## a-SiO₂ surface at a coverage of 4.1 OH/nm², band of the Si-O stretch of OH bonded to Si (mixed with the motion of the slab's own bonds; the lower in wavenumber of 2 such; 4 modes per cell) at the reacting site before the step O-H* + SiMe3(NMe2) → O-SiMe2(NMe2)* + CH4, 1.5 nm² surface cell
DFT-PBEsol results
remark: such values missed their lab check in r2SCAN+rVV10; one small patch, and a learned potential made the glass
intensity-weighted harmonic frequency ΣI_iω_i/ΣI_i: 944 cm⁻¹

## (0001)-oriented β-Si₃N₄ with 6.0 NH₂ and 6.0 NH surface species per nm², band of the bend of NH bonded to two Si (mixed with the antisymmetric Si-N stretch of NH bonded to two Si; the 2nd highest in wavenumber of 3 such; one mode per cell) at the reacting site after the step N-H* + HfI4 → N-HfI3* + HI, 1.5 nm² surface cell
r2SCAN+rVV10 results
remark: such values missed their lab check in r2SCAN+rVV10; the product may have lower forms
harmonic frequency: 1166 cm⁻¹
harmonic vibrational frequency upon H-to-D isotopic substitution: 1050 cm⁻¹

## hydroxylated monoclinic HfO2(-111), with 2.3 terminal OH and 2.3 bridging OH per nm², band of the antisymmetric deformation of CH3 bonded to S (2 modes per cell) at the reacting site after the step OH* + MeSO3H → O3SMe* + H2O, 1.3 nm² cell
rev-vdW-DF2 results
remark: such values missed their lab check in r2SCAN+rVV10; the product may have lower forms
intensity-weighted harmonic frequency ΣI_iω_i/ΣI_i: 1402 cm⁻¹

## wurtzite GaN in No. 186, pair made of Ca substituting for Ga and Si substituting for Ga, charge 0, C1 symmetry, local vibrational mode: the 2nd highest of 9, mainly a stretch of N-Si
DFT (r2SCAN) results
harmonic vibrational frequency: 793 cm⁻¹
ω_harm (defect ²⁸Si → ³⁰Si): 788 cm⁻¹
mode wavenumber in the harmonic approximation (one N 1.78 Å from the defect's Si labelled as ¹⁵N rather than ¹⁴N): 777 cm⁻¹